Relaxed structures from a DFT study of interstitial O near the interface of amorphous HfO2 on amorphous InGaZnO4

They can include metastable forms and reference structures, such as a clean host or a free molecule. Learned potentials proposed many of the starting structures, and made any amorphous part.

A periodic cell (Ga20Hf40In20O161Zn20, charge -2), relaxed in r2SCAN:
261
Lattice="11 0 0 0 11 0 0 0 26.3517" pbc="T T T"
O 7.875 0.995 0.036
In 1.782 9.291 0.268
O 4.379 5.656 0.41
O 5.167 10.938 0.506
Ga 0.859 4.379 0.706
O 3.53 8.285 0.685
In 9.458 2.263 0.902
O 10.335 5.572 0.931
Zn 5.246 1.936 1.016
O 0.337 7.9 1.072
Zn 7.08 7.562 1.56
O 7.533 9.739 1.56
O 7.257 5.503 1.659
O 0.702 10.301 1.79
In 1.822 1.074 1.874
In 9.668 9.629 1.861
Zn 7.323 0.65 1.996
O 0.755 2.893 1.979
O 1.876 5.399 1.952
O 3.64 2.187 2.145
O 6.753 2.627 2.115
In 3.657 6.62 2.164
In 4.864 9.629 2.186
O 8.912 7.528 2.267
Ga 8.981 5.539 2.447
Ga 0.71 6.797 2.501
O 9.285 0.816 2.555
O 5.451 7.61 2.638
O 9.229 3.646 2.732
Zn 6.117 4.322 2.715
O 3.081 10.568 2.778
Zn 2.925 3.8 2.85
O 2.029 7.904 3.111
O 5.95 0.366 3.326
O 4.476 4.91 3.417
Ga 1.541 9.665 3.596
Zn 4.13 1.001 3.737
O 10.566 5.959 3.679
Zn 7.948 2.469 3.823
In 0.118 3.847 3.822
O 10.406 9.349 3.925
O 1.147 0.66 4.1
O 7.965 5.903 4.345
In 9.166 7.689 4.525
O 4.845 9.43 4.485
In 10.103 0.439 4.609
O 2.029 4.004 4.579
In 5.638 7.515 4.742
Ga 6.49 10.342 4.786
O 6.666 3.347 5.04
O 3.575 6.841 5.004
O 7.407 8.735 4.978
O 8.089 0.771 5.173
O 10.258 2.655 5.252
O 3.696 1.744 5.446
In 3.709 4.849 5.495
O 1.955 9.462 5.484
Ga 7.324 4.915 5.74
In 1.963 0.648 6.091
Zn 5.393 2.205 6.089
O 5.758 5.826 6.143
Ga 2.996 8.098 6.155
O 5.991 0.137 6.421
O 9.927 7.563 6.498
O 10.89 10.803 6.522
Zn 0.375 8.857 6.768
Ga 7.706 0.996 7.022
Ga 10.642 3.094 6.979
O 4.652 8.448 6.999
O 8.334 4.941 7.326
O 3.381 4.568 7.547
O 0.096 4.804 7.469
O 1.811 7.504 7.46
Ga 4.841 10.182 7.495
Ga 9.768 6.127 7.577
O 0.991 1.951 7.658
O 6.45 2.295 7.716
Zn 5.598 6.927 7.731
O 3.108 10.792 7.733
O 9.181 2.212 7.774
Zn 1.797 5.66 8.022
O 8.413 10.671 8.123
In 10.36 0.448 8.462
O 7.224 7.269 8.723
In 7.794 3.509 8.874
O 0.57 9.603 8.871
O 5.697 10.435 9.107
Zn 2.034 2.262 9.194
In 7.533 9.211 9.245
Ga 4.209 4.55 9.27
O 4.537 6.448 9.291
O 10.233 6.712 9.334
Ga 2.364 10.017 9.257
Zn 5.516 1.427 9.431
O 3.932 2.697 9.566
O 6.108 4.491 10.017
O 3.61 8.925 10.039
O 2.411 5.401 10.105
Ga 10.883 8.362 10.064
O 2.182 0.474 10.332
O 7.189 1.996 10.267
O 10.087 0.976 10.448
Ga 3.15 7.153 10.527
O 9.024 3.993 10.557
In 6.331 6.61 10.572
O 9.257 9.067 10.607
Ga 9.633 5.711 10.77
O 1.339 2.764 10.973
O 1.367 7.892 11.074
O 6.487 8.787 11.104
Ga 4.924 9.883 11.08
In 8.279 0.649 11.34
O 5.1 0.713 11.348
Zn 0.653 0.618 11.568
In 3.409 1.85 11.596
Ga 1.71 4.428 11.631
O 8.186 6.435 11.637
Zn 6.764 3.35 11.684
O -0.001 5.221 11.904
O 4.537 6.767 11.902
O 3.493 3.93 12.155
In 9.868 3.221 12.401
In 8.561 8.452 12.542
O 0.286 9.956 12.567
O 4.241 9.452 12.776
O 7.929 2.171 12.88
Ga 4.466 5.239 12.89
Ga 1.046 8.322 12.954
O 8.064 10.51 13.02
O 6.188 4.531 13.139
O 10.777 1.565 13.208
O 2.65 1.025 13.345
O 2.005 6.692 13.448
O 10.378 7.488 13.367
Zn 5.504 8.256 13.462
O 1.181 3.927 13.595
Zn 7.768 5.788 13.703
O 7.202 7.621 13.84
Zn 10.268 10.724 13.944
O 9.391 4.587 13.971
Hf 0.214 5.721 14.125
Zn 3.28 10.322 14.155
Hf 1.423 2.133 14.463
Hf 7.417 0.968 14.607
O 4.256 5.514 14.722
O 1.846 8.856 14.736
O 5.649 2.253 15.047
Hf 2.98 7.134 15.268
O 4.701 8.216 15.31
Hf 5.673 4.231 15.387
O 8.967 10.88 15.376
O 0.672 0.318 15.516
O 8.42 2.35 15.715
O 7.346 5.195 15.665
O 6.091 10.825 15.711
O 2.873 2.625 15.847
O 1.64 5.654 15.83
O 0.078 2.796 15.927
O 10.191 6.007 15.911
O 3.353 10.732 16.059
Hf 9.192 4.256 16.189
Hf 4.52 1.267 16.514
Hf 9.998 1.151 16.567
Hf 1.3 9.733 16.712
Hf 5.834 9.034 16.767
O 7.51 8.04 16.913
O 2.396 7.849 17.136
O 10.799 8.251 17.126
O 5.377 4.248 17.318
Hf 1.763 3.351 17.484
Hf 0.596 6.406 17.455
O 10.881 4.333 17.654
O 10.483 10.596 17.802
O 5.086 7.388 17.895
O 5.839 1.45 18.025
O 8.303 4.597 17.951
Hf 6.743 6.091 18.141
Hf 9.031 8.737 18.134
O 9.325 1.964 18.296
O 3.462 2.271 18.262
O 2.249 10.255 18.344
O 5.1 9.898 18.518
O 7.949 10.385 18.535
O 1.017 1.969 18.644
O 2.107 5.144 18.557
Hf 3.54 8.484 19.02
Hf 5.212 3.198 19.15
O 8.117 7.163 19.186
Hf 9.825 3.755 19.304
O 10.576 6.129 19.315
Hf 9.677 0.394 19.635
Hf 2.555 0.824 19.68
O 5.832 5.269 19.678
O 1.651 7.767 19.685
Hf 6.306 0.231 19.75
O 9.966 8.977 19.96
O 6.836 2.479 20.148
O 4.55 1.248 20.363
Hf 1.376 5.768 20.389
O 8.623 4.742 20.534
O 0.525 0.157 20.597
O 3.005 9.91 20.61
O 0.418 4.026 20.708
O 4.255 7.564 20.652
O 9.696 2.18 20.763
O 4.159 3.81 20.782
O 8.107 0.166 20.896
Hf 9.248 6.646 20.925
Hf 0.781 9.117 21.059
O 2.263 1.986 21.368
O 5.988 9.907 21.43
Hf 4.657 5.692 21.6
Hf 7.51 3.511 21.741
O 0.149 7.013 21.747
O 7.894 7.8 21.821
Hf 0.377 2.223 21.879
O 2.535 5.925 21.995
Hf 4.11 2.301 22.328
O 6.509 5.184 22.259
Hf 4.188 9.209 22.27
Hf 7.945 9.755 22.367
O 2.082 8.672 22.597
O 10.101 9.543 22.555
O 6.142 2.368 22.845
O 4.026 0.193 22.851
O 8.954 5.641 22.852
O 5.119 7.372 23.09
O 4.143 4.258 23.2
O 8.662 2.909 23.281
O 0.591 0.806 23.437
O 0.374 3.398 23.504
Hf 1.511 6.965 23.494
Hf 7.23 6.719 23.557
O 8.518 0.104 23.975
O 7.342 8.752 24.062
O 3.222 2.086 24.263
Hf 9.668 4.415 24.363
Hf 10.383 10.416 24.405
O 3.958 9.235 24.507
O 6.105 0.249 24.573
Hf 7.257 1.961 24.602
O 0.07 6.016 24.63
O 2.944 6.327 24.683
O 5.875 5.739 24.844
Hf 4.11 0.209 24.901
O 0.601 8.619 24.894
Hf 1.182 2.061 25
Hf 4.038 4.29 25.18
O 8.474 6.281 25.255
Hf 4.585 7.384 25.359
O 5.516 2.894 25.652
O 8.229 3.552 25.656
Hf 7.22 9.962 25.796
O 10.76 0.829 25.892
O 10.734 3.355 25.915
Hf 10.143 7.249 25.941
O 2.245 3.693 25.985
O 9.289 9.239 25.952
O 2.354 0.388 26.09
Zn 7.005 4.964 26.213
O 6.198 8.231 26.282

A periodic cell (Ga20Hf40In20O161Zn20), relaxed in r2SCAN:
261
Lattice="11 0 0 0 11 0 0 0 26.3517" pbc="T T T"
O 7.856 1.135 0.114
O 6.041 8.429 0.108
In 1.714 9.349 0.2
O 4.356 5.785 0.424
O 5.06 0.119 0.531
Ga 0.844 4.309 0.654
O 3.435 8.362 0.757
In 9.618 2.1 0.924
O 10.371 5.614 0.895
Zn 5.173 2.045 0.972
O 0.175 8.002 1.112
O 7.638 9.794 1.492
Zn 6.963 7.549 1.614
O 7.174 5.452 1.658
In 9.695 9.564 1.847
O 0.648 2.802 1.907
O 1.836 5.322 1.879
In 4.854 9.626 1.921
O 0.868 10.248 1.955
Zn 7.315 0.659 2.069
In 1.863 1.05 2.119
O 3.59 2.176 2.207
Ga 8.963 5.502 2.241
In 3.625 6.612 2.216
O 8.767 7.478 2.326
Ga 0.582 6.655 2.367
O 9.301 0.752 2.622
O 6.352 2.383 2.591
O 9.131 3.605 2.597
O 5.343 7.781 2.825
Zn 2.928 3.845 2.889
Zn 6.195 4.288 2.878
O 1.923 7.649 3.123
O 3.132 10.321 3.256
O 5.949 10.891 3.322
O 4.499 4.94 3.4
O 10.392 5.874 3.597
Ga 1.403 9.327 3.635
Zn 4.73 1.53 3.754
In 0.056 3.777 3.756
O 10.379 9.269 3.918
Zn 8.178 2.529 3.995
O 1.098 0.963 4.141
O 1.896 4.136 4.507
O 7.626 6.003 4.52
In 9.084 7.592 4.521
O 3.666 10.934 4.492
In 10.162 0.387 4.618
In 5.719 7.184 4.806
Ga 6.785 10.391 4.846
O 3.624 6.721 5.031
O 7.258 8.664 5.011
O 8.154 0.674 5.228
O 10.045 2.727 5.205
O 6.874 3.311 5.155
O 3.936 2.472 5.355
O 1.82 9.244 5.466
In 3.638 4.643 5.579
In 2.071 0.583 5.949
Ga 7.296 4.885 5.949
Ga 2.931 7.933 6.172
O 5.937 0.166 6.308
Zn 5.505 2.318 6.27
O 5.646 5.609 6.366
O 9.9 7.507 6.465
O 10.945 10.774 6.484
O 4.713 8.465 6.688
Zn 0.334 8.802 6.81
Ga 10.649 3.078 6.926
Ga 7.774 0.976 7.093
Ga 4.866 10.15 7.413
O 1.046 1.948 7.524
O 0.086 4.778 7.462
O 8.352 4.928 7.458
O 1.824 7.454 7.544
O 3.264 4.499 7.646
Ga 9.785 6.112 7.618
O 3.119 10.732 7.611
Zn 5.524 6.982 7.749
O 6.539 2.213 7.817
O 9.224 2.179 7.776
Zn 1.749 5.615 8.147
O 8.48 10.595 8.076
In 10.433 0.43 8.432
O 7.18 7.295 8.69
O 0.572 9.561 8.829
In 7.846 3.468 8.973
O 5.723 10.404 9.002
Zn 2.062 2.306 9.097
Ga 2.372 10.003 9.19
Ga 4.213 4.533 9.292
O 4.517 6.443 9.293
In 7.544 9.211 9.265
O 10.255 6.713 9.352
Zn 5.538 1.366 9.476
O 3.972 2.664 9.553
O 6.115 4.474 10.039
O 3.623 8.911 9.969
Ga 10.892 8.375 10.092
O 2.161 0.475 10.221
O 2.41 5.404 10.159
O 7.203 1.955 10.334
O 10.122 0.95 10.403
Ga 3.145 7.152 10.545
O 9.064 3.982 10.604
In 6.338 6.596 10.558
O 9.259 9.07 10.623
Ga 9.649 5.713 10.799
O 1.379 2.76 10.911
O 1.386 7.915 11.082
O 6.467 8.782 11.094
Ga 4.888 9.831 11.094
O 5.057 0.649 11.314
In 8.363 0.634 11.378
Zn 0.682 0.621 11.542
In 3.389 1.833 11.543
O 8.188 6.442 11.628
Zn 6.749 3.315 11.734
Ga 1.712 4.402 11.652
O 0.011 5.227 11.925
O 4.55 6.751 11.899
O 3.506 3.898 12.164
In 9.864 3.236 12.465
In 8.57 8.444 12.566
O 0.298 9.963 12.554
O 4.18 9.389 12.762
O 7.947 2.159 12.912
Ga 4.468 5.22 12.889
Ga 1.059 8.333 12.963
O 8.086 10.497 13.042
O 10.79 1.557 13.185
O 6.193 4.522 13.159
O 2.639 1.004 13.299
O 10.389 7.494 13.37
Zn 5.483 8.219 13.445
O 2.01 6.693 13.452
O 1.175 3.912 13.588
Zn 7.755 5.793 13.719
O 7.191 7.619 13.842
Zn 10.285 10.722 13.946
O 9.382 4.61 13.993
Hf 0.225 5.728 14.13
Zn 3.274 10.318 14.143
Hf 1.446 2.115 14.455
Hf 7.438 0.968 14.63
O 4.257 5.51 14.72
O 1.843 8.854 14.742
O 5.667 2.254 15.065
Hf 2.988 7.129 15.264
O 4.705 8.213 15.302
Hf 5.67 4.231 15.398
O 8.99 10.885 15.393
O 0.686 0.319 15.512
O 8.445 2.359 15.723
O 7.339 5.207 15.691
O 6.1 10.828 15.722
O 2.894 2.616 15.833
O 1.648 5.646 15.831
O 0.108 2.8 15.919
O 10.199 6.019 15.916
O 3.36 10.73 16.045
Hf 9.191 4.27 16.197
Hf 4.532 1.259 16.513
Hf 10.021 1.163 16.572
Hf 5.84 9.032 16.749
Hf 1.308 9.731 16.704
O 7.52 8.049 16.907
O 2.405 7.848 17.133
O 10.808 8.258 17.127
O 5.376 4.268 17.334
Hf 0.602 6.41 17.445
Hf 1.767 3.351 17.463
O 10.884 4.333 17.65
O 10.483 10.599 17.818
O 5.09 7.394 17.892
O 5.852 1.466 18.034
O 8.307 4.607 17.966
Hf 6.74 6.093 18.132
Hf 9.037 8.75 18.12
O 9.327 1.979 18.291
O 3.468 2.274 18.256
O 2.258 10.257 18.339
O 5.104 9.91 18.505
O 1.026 1.966 18.631
O 2.113 5.136 18.554
O 7.959 10.396 18.553
Hf 3.55 8.489 18.992
Hf 5.207 3.209 19.148
O 8.111 7.176 19.181
Hf 9.825 3.779 19.302
O 10.586 6.118 19.317
Hf 9.662 0.419 19.629
Hf 6.303 0.24 19.731
Hf 2.554 0.835 19.665
O 5.839 5.28 19.692
O 1.662 7.761 19.67
O 9.971 8.905 19.968
O 6.834 2.502 20.163
O 4.553 1.265 20.366
Hf 1.38 5.755 20.369
O 0.507 0.153 20.596
O 8.64 4.78 20.551
O 4.259 7.58 20.64
O 2.993 9.914 20.601
O 9.702 2.192 20.737
O 0.429 4.021 20.72
O 4.156 3.822 20.792
O 8.098 0.172 20.913
Hf 9.249 6.707 20.897
Hf 0.799 9.109 21.007
O 2.266 1.973 21.379
O 5.971 9.915 21.423
Hf 4.663 5.716 21.58
Hf 7.514 3.547 21.723
O 0.154 7.023 21.742
O 7.88 7.832 21.847
Hf 0.375 2.225 21.865
O 2.542 5.931 21.986
Hf 4.168 9.222 22.245
Hf 4.114 2.317 22.32
O 6.497 5.209 22.285
Hf 7.878 9.778 22.376
O 2.065 8.69 22.587
O 10.029 9.553 22.56
O 4.051 0.209 22.842
O 6.154 2.422 22.892
O 8.94 5.665 22.866
O 5.067 7.404 23.085
O 8.734 2.861 23.191
O 4.135 4.278 23.215
Hf 1.518 6.966 23.441
O 0.591 0.802 23.453
O 0.417 3.385 23.503
Hf 7.223 6.741 23.555
O 8.479 0.136 24.031
O 7.216 8.789 24.103
O 3.233 2.082 24.277
Hf 9.697 4.397 24.275
Hf 10.374 10.406 24.353
O 3.9 9.265 24.526
Hf 7.322 2 24.559
O 0.079 6.014 24.591
O 6.088 0.342 24.655
O 2.932 6.365 24.706
Hf 4.088 0.235 24.887
O 5.855 5.866 24.871
O 0.597 8.63 24.865
Hf 1.201 2.024 25.012
Hf 3.981 4.392 25.174
O 8.442 6.431 25.271
Hf 4.564 7.449 25.341
O 8.179 3.676 25.477
O 5.531 3.121 25.77
Hf 10.134 7.279 25.841
Hf 7.269 10.023 25.787
O 10.784 0.752 25.936
O 10.692 3.321 25.882
O 9.291 9.26 25.878
O 2.238 3.682 25.956
O 2.348 0.392 26.123
Zn 6.842 4.867 26.206

A periodic cell (Ga20Hf40In20O161Zn20), relaxed in r2SCAN:
261
Lattice="11 0 0 0 11 0 0 0 26.3517" pbc="T T T"
O 7.897 1.042 0.033
O 6.069 8.406 0.12
In 1.757 9.327 0.23
O 5.214 0.094 0.431
O 4.41 5.705 0.427
Ga 0.896 4.376 0.707
O 3.45 8.246 0.673
In 9.526 2.201 0.862
O 10.399 5.635 0.885
Zn 5.243 2.03 1.004
O 0.238 7.994 1.131
O 7.638 9.804 1.542
Zn 6.985 7.517 1.62
O 7.21 5.462 1.693
In 1.913 1.092 1.797
In 4.878 9.576 1.798
O 0.72 10.361 1.813
In 9.704 9.583 1.862
Zn 7.28 0.623 2.05
O 0.796 2.878 1.974
O 1.86 5.417 1.975
O 3.686 2.159 2.215
Ga 9.021 5.557 2.23
In 3.676 6.583 2.214
O 6.709 2.465 2.26
O 8.801 7.503 2.317
Ga 0.675 6.809 2.494
O 9.264 3.705 2.615
O 3.18 10.483 2.631
O 9.285 0.911 2.665
O 5.358 7.765 2.814
Zn 2.941 3.78 2.888
Zn 6.224 4.201 2.878
O 1.985 7.868 3.196
O 4.537 4.848 3.418
O 5.84 10.924 3.366
Ga 1.652 9.688 3.463
O 10.463 5.974 3.647
Zn 4.154 0.901 3.778
Zn 8.23 2.425 3.795
In 0.09 3.872 3.775
O 10.384 9.313 3.938
O 1.312 0.593 4.138
In 9.128 7.64 4.533
In 10.263 0.376 4.629
O 1.952 4.041 4.555
O 7.686 6.017 4.55
In 5.785 7.151 4.782
Ga 6.839 10.396 4.792
O 6.893 3.264 4.964
O 3.689 6.655 4.964
O 7.272 8.663 4.966
O 8.234 0.62 5.235
O 10.234 2.628 5.197
O 2.536 9.444 5.267
O 3.804 2.167 5.373
O 3.658 10.416 5.353
In 3.701 4.584 5.55
Ga 7.314 4.794 5.872
Zn 5.566 2.188 6.002
In 2.123 0.862 6.131
Ga 3.059 7.844 6.14
O 5.996 0.141 6.274
O 5.668 5.506 6.333
O 9.848 7.553 6.525
O 0.136 10.704 6.514
O 4.77 8.362 6.76
Ga 10.597 3.113 6.946
Zn 0.299 8.792 6.944
Ga 7.746 0.929 7.078
O 1.754 7.474 7.329
Ga 4.752 10.156 7.275
O 0.038 4.822 7.438
O 8.352 4.853 7.398
O 0.997 2.01 7.606
O 3.254 4.536 7.6
Ga 9.696 6.131 7.639
O 6.503 2.236 7.69
Zn 5.594 6.868 7.747
O 9.21 2.144 7.759
O 3.074 10.811 7.796
Zn 1.714 5.625 8.086
O 8.502 10.558 8.051
In 10.421 0.411 8.439
O 7.24 7.216 8.694
In 7.788 3.431 8.932
O 0.557 9.537 8.905
O 5.693 10.376 8.873
Zn 2.002 2.292 9.194
In 7.477 9.188 9.199
Ga 4.185 4.516 9.271
O 4.509 6.421 9.284
Ga 2.352 10.015 9.297
Zn 5.478 1.316 9.377
O 10.239 6.705 9.365
O 3.924 2.656 9.542
O 6.092 4.451 10.018
O 3.592 8.882 10.016
O 2.361 5.411 10.113
Ga 10.838 8.368 10.16
O 2.106 0.474 10.335
O 7.143 1.909 10.268
O 10.073 0.943 10.41
O 9.013 3.961 10.574
In 6.323 6.574 10.566
Ga 3.13 7.125 10.567
O 9.193 9.067 10.621
Ga 9.616 5.686 10.791
O 1.311 2.77 10.957
O 6.436 8.76 11.043
O 1.357 7.898 11.107
Ga 4.868 9.798 11.111
O 5.023 0.618 11.244
In 8.29 0.595 11.346
Zn 0.61 0.609 11.583
In 3.385 1.823 11.568
Ga 1.69 4.415 11.647
O 8.168 6.422 11.637
Zn 6.732 3.297 11.691
O 10.979 5.204 11.92
O 4.529 6.736 11.897
O 3.493 3.91 12.111
In 9.845 3.203 12.428
In 8.553 8.439 12.572
O 0.225 9.926 12.555
O 4.199 9.393 12.796
O 7.92 2.141 12.869
Ga 4.458 5.204 12.888
Ga 1.035 8.317 12.984
O 8.009 10.484 13.033
O 6.178 4.499 13.137
O 10.774 1.549 13.208
O 2.654 1.011 13.334
O 10.366 7.47 13.371
O 1.995 6.678 13.452
Zn 5.485 8.221 13.49
O 1.191 3.913 13.591
Zn 7.752 5.761 13.698
O 7.185 7.594 13.84
O 9.383 4.573 13.982
Zn 10.28 10.707 13.976
Hf 0.208 5.707 14.128
Zn 3.271 10.314 14.167
Hf 1.434 2.122 14.464
Hf 7.415 0.954 14.617
O 4.249 5.501 14.715
O 1.834 8.85 14.736
O 5.651 2.247 15.06
Hf 2.974 7.119 15.266
O 4.694 8.201 15.326
Hf 5.665 4.224 15.397
O 8.966 10.871 15.387
O 0.669 0.308 15.514
O 8.428 2.345 15.712
O 7.341 5.186 15.661
O 6.085 10.821 15.719
O 2.881 2.615 15.844
O 1.638 5.64 15.832
O 0.092 2.79 15.927
O 10.186 6.006 15.908
O 3.347 10.723 16.065
Hf 9.182 4.256 16.191
Hf 4.522 1.257 16.521
Hf 10.001 1.155 16.57
Hf 1.3 9.73 16.718
Hf 5.83 9.033 16.77
O 7.511 8.048 16.922
O 2.39 7.848 17.133
O 10.794 8.256 17.125
O 5.379 4.274 17.331
Hf 0.589 6.407 17.443
Hf 1.764 3.353 17.476
O 10.88 4.335 17.649
O 10.479 10.603 17.821
O 5.083 7.401 17.91
O 5.852 1.466 18.029
O 8.301 4.616 17.957
Hf 6.745 6.108 18.146
Hf 9.036 8.754 18.136
O 9.332 1.986 18.295
O 3.469 2.275 18.259
O 2.246 10.258 18.351
O 2.111 5.144 18.549
O 5.101 9.92 18.518
O 7.96 10.406 18.556
O 1.026 1.976 18.651
Hf 3.542 8.497 19.009
Hf 5.216 3.211 19.144
O 8.116 7.184 19.194
Hf 9.823 3.79 19.302
O 10.589 6.127 19.316
Hf 9.667 0.428 19.637
Hf 6.31 0.249 19.742
Hf 2.558 0.841 19.675
O 5.843 5.29 19.695
O 1.667 7.772 19.688
O 9.98 8.925 19.973
O 6.845 2.501 20.151
O 4.56 1.272 20.364
Hf 1.391 5.768 20.371
O 8.636 4.789 20.543
O 0.508 0.173 20.606
O 2.997 9.925 20.611
O 0.429 4.034 20.711
O 4.269 7.597 20.654
O 9.68 2.213 20.762
O 4.163 3.832 20.779
O 8.111 0.172 20.919
Hf 9.266 6.705 20.91
Hf 0.795 9.125 21.04
O 2.271 1.998 21.372
O 5.987 9.924 21.438
Hf 4.686 5.72 21.583
Hf 7.537 3.536 21.725
O 0.173 7.025 21.749
Hf 0.381 2.243 21.857
O 7.906 7.838 21.852
O 2.558 5.93 21.982
Hf 4.188 9.221 22.247
Hf 4.127 2.337 22.306
O 6.528 5.206 22.277
Hf 7.902 9.787 22.393
O 2.088 8.689 22.602
O 10.085 9.551 22.568
O 4.03 0.223 22.826
O 6.16 2.418 22.86
O 8.978 5.67 22.86
O 5.099 7.386 23.087
O 4.168 4.294 23.201
O 8.699 2.924 23.269
O 0.613 0.825 23.434
Hf 1.546 6.961 23.447
O 0.402 3.411 23.501
Hf 7.264 6.729 23.553
O 8.53 0.12 23.998
O 7.266 8.761 24.119
O 3.267 2.131 24.277
Hf 9.691 4.445 24.351
Hf 10.41 10.431 24.366
O 6.138 0.3 24.529
O 3.974 9.267 24.514
Hf 7.302 2.004 24.576
O 0.112 6.033 24.605
O 2.97 6.336 24.697
Hf 4.138 0.248 24.847
O 5.915 5.836 24.879
O 0.625 8.641 24.888
Hf 1.201 2.094 24.972
Hf 4.024 4.345 25.168
O 8.51 6.347 25.261
Hf 4.596 7.413 25.316
O 8.256 3.602 25.64
O 5.582 3.047 25.707
Hf 7.277 10.033 25.781
O 10.795 0.851 25.899
O 10.765 3.384 25.915
Hf 10.174 7.292 25.872
O 9.311 9.266 25.91
O 2.283 3.691 26.011
O 2.381 0.392 26.069
Zn 6.876 4.848 26.25
